Computed values

Task: estimate the GGA-PBEsol result for NaCl-type ScS.
Answer: enthalpy of formation -2.00 eV atom⁻¹
Experimentally, ScS (Fm-3m) has a formation enthalpy of -413 kJ/mol (NaCl type, 298 K).

Q: What does BLYP give for the monoclinic CoGe(110) surface (#12) (10.6-Å-thick slab) (remark: doubtful: it includes the strain energy of another functional's geometry)?
A: The γ_surf is 0.88 J/m^2.

Task: estimate the PBEsol+D3 result for the MgZnO2(11-20) surface (#156) (6.6-Å-thick slab).
Answer: electron affinity (EA) 3.33 eV

Q: What does GGA-PBEsol give for the BaSi(001) surface (#63) (4.1-Å-thick slab)?
A: The γ_surf is 0.63 J/m^2.

Task: estimate the SevenNet-0 (machine-learned potential) result for Y3AlIn2N6 (#156).
Answer: enthalpy of formation -0.90 eV atom⁻¹

Q: What does rigid-ion Morse (force field) give for ZrGeO4 (#65)?
A: The bulk elastic modulus is 275 GPa.
In experiments on ZrGeO4 (I41/a), the bulk modulus is 238 GPa.

Q: What does GGA-PBE give for Sn3SiGe3C (#160)?
A: The cell volume per atom is 23.9 Å³/atom.

Task: estimate the GGA-PBE result for Li3SbSe3 (R-3).
Answer: cell volume per atom 23.8 Å³/atom